First-principles data

* AlPO4 (space group C2): DFT-r2SCAN largest longitudinal e 0.06 C/m², largest longitudinal d 1.6 pC/N, largest shear d 2.3 pC/N, largest longitudinal g 50.4 mV m/N, largest thickness coupling k2 0.3 %, largest shear thickness coupling k2 0.2 %
* BaHfSi3O9 (space group P-6c2): DFT-r2SCAN largest longitudinal e 0.17 C/m², largest longitudinal d 1.5 pC/N, largest shear d 3.1 pC/N, size of hydrostatic d 0.0 pC/N, largest longitudinal g 20.3 mV m/N, largest thickness coupling k2 0.2 %
* inverse spinel NiAl2O4 (space group P4_122): r2SCAN+U and HSE06 largest longitudinal e 0.00 C/m², largest longitudinal d 0.0 pC/N, largest shear d 0.2 pC/N, size of hydrostatic d 0.0 pC/N, largest longitudinal g 0.0 mV m/N, largest thickness coupling k2 0.0 %
* SrMg3SnN4 (space group Cm): DFT-r2SCAN largest longitudinal e 1.36 C/m², largest longitudinal d 14.3 pC/N, largest shear d 18.6 pC/N, size of hydrostatic d 4.4 pC/N, largest longitudinal g 84.5 mV m/N, largest thickness coupling k2 7.4 %
* Be2TeSe (space group P-4m2): DFT-r2SCAN largest longitudinal e 0.33 C/m², largest longitudinal d 2.7 pC/N, largest shear d 4.8 pC/N, size of hydrostatic d 0.0 pC/N, largest longitudinal g 37.8 mV m/N, largest thickness coupling k2 1.0 %
* NiMnO2(OH) (space group Cmc21): r2SCAN+U and HSE06 largest longitudinal e 0.45 C/m², largest longitudinal d 3.3 pC/N, largest shear d 4.1 pC/N, size of hydrostatic d 1.0 pC/N, largest longitudinal g 41.3 mV m/N, largest thickness coupling k2 1.3 %
* Be2PN3 (space group Cmc2_1): DFT-r2SCAN largest longitudinal e 0.15 C/m², largest longitudinal d 0.4 pC/N, largest shear d 1.1 pC/N, size of hydrostatic d 0.1 pC/N, largest longitudinal g 5.3 mV m/N, largest thickness coupling k2 0.1 %
* gamma-Hf(H2PO4)(PO4)·2H2O: r2SCAN+rVV10 and r2SCAN largest longitudinal e 0.16 C/m²